Computed values

- uncovered (0001) face of ruthenium, surface Ru atom (bonded to 9 Ru, and to 2 C of the adsorbate; 0.1 Å above the adsorbate-free surface's top heavy atom) beside intact adsorbed Mo(C6H6)2, areal coverage of 0.99 per square nanometer: RPBE ΔSCF on r2SCAN+rVV10 geometries (remark: its lab check passed, but had no case like this; partly dissociated, with a bond stretched by over 18%; at best metastable, as a reacted form is lower) binding energy of the Ru 3d5/2 photoemission line (zero at the Fermi level, calibrated using one measured line) 279.73 eV, Ru 3d5/2 BE shift from the substrate signal -0.27 eV